Simulation summary

At the DFT-r2SCAN level, tetragonal Mg2RuO4 [#91] shows a largest local moment of 1.22 μ_B, a μ_0M_s of 0.00 T and a magnetic energy difference ΔE = E_other − EFM (lowest-energy other order) of -3 meV per magnetic atom. At the DFT-r2SCAN level, CuMnFeO3 [P21/m] shows a largest local moment of 3.90 μ_B, a μ_0M_s of 0.00 T and a magnetic energy difference ΔE = E_other − EFM (lowest-energy other order) of -164 meV per magnetic atom.